Calculated properties

Q: What does r2SCAN+U give for monoclinic NiSeO₄ [C2/c]?
A: The electron effective mass is 6.20 m_e.

Q: What does r2SCAN+rVV10 give for monoclinic C₂H₆Br₂SSe [P2₁/c]?
A: The electron effective mass is 2.10 m_e.

Q: What does r2SCAN+U+rVV10 give for orthorhombic FeOBr [Pmmn]?
A: The electron effective mass is 2.70 m_e.

Task: estimate the r2SCAN+rVV10 result for monoclinic Rb₆ICl₅ [C2/m].
Answer: electron effective mass 0.42 m_e

Task: estimate the r2SCAN+rVV10 result for triclinic C₁₄H₂₈MnN₆O₄S₂ [P-1].
Answer: electron effective mass 5.20 m_e

Q: What does r2SCAN+rVV10 give for triclinic C₁₂H₁₄Cl₂O₅S [P-1]?
A: The electron effective mass is 3.60 m_e.

Task: estimate the r²SCAN result for cubic Ra₂InSbO₆ [Fm-3m].
Answer: electron effective mass 0.18 m_e

Q: What does r2SCAN+U+rVV10 give for tetragonal Rb₂VBr₂Cl₄ [I4/mmm]?
A: The electron effective mass is 2.80 m_e.

Q: What does r2SCAN+rVV10 give for tetragonal NaAg₂PSe₄ [I-42m]?
A: The electron effective mass is 0.19 m_e.

Task: estimate the r²SCAN result for monoclinic Li₂Y₂PaS₆ [C2/m].
Answer: electron effective mass 0.85 m_e

Q: What does r²SCAN give for tetragonal MgCdS₂ [I4₁/amd]?
A: The electron effective mass is 0.32 m_e.

Q: What does r2SCAN+rVV10 give for monoclinic TlCrGeSe₃ [P2₁/m]?
A: The electron effective mass is 0.57 m_e.

Task: estimate the r2SCAN+rVV10 result for monoclinic AgInI₂ [C2/m].
Answer: electron effective mass 0.43 m_e

Task: estimate the r2SCAN+U result for NiPd2O2(SeO4) [C2/c].
Answer: electron effective mass 2.60 m_e

Q: What does r2SCAN+rVV10 give for K3La2BiS6 [C2/m]?
A: The electron effective mass is 0.92 m_e.

Q: What does r2SCAN+rVV10 give for triclinic C₁₂H₂₄Cl₄CuN₆O₈S₂ [P-1]?
A: The electron effective mass is 10.00 m_e.

Q: What does r2SCAN+rVV10 give for monoclinic Na₂SbAsTe₄ [P2/m]?
A: The electron effective mass is 0.16 m_e.

Task: estimate the r2SCAN+U+rVV10 result for trigonal KNaWCl₆ [P-31c].
Answer: electron effective mass 3.10 m_e

Q: What does r²SCAN give for monoclinic SrPd₄P₆ [C2/c]?
A: The electron effective mass is 0.26 m_e.

Q: What does r²SCAN give for cubic Ba₂NpVO₆ [Fm-3m]?
A: The electron effective mass is 3.70 m_e.

Task: estimate the r2SCAN+rVV10 result for orthorhombic C₄H₅N₃O₅ [Cmc2₁].
Answer: electron effective mass 3.80 m_e

Q: What does r²SCAN give for Ac3NpP2N8 [P-3m1]?
A: The electron effective mass is 3.60 m_e.

Q: What does r²SCAN give for orthorhombic Li₂PdF₅ [Cmcm]?
A: The electron effective mass is 3.20 m_e.

Task: estimate the r²SCAN result for monoclinic Na₂Li₂PaSe₄ [C2/m].
Answer: electron effective mass 5.20 m_e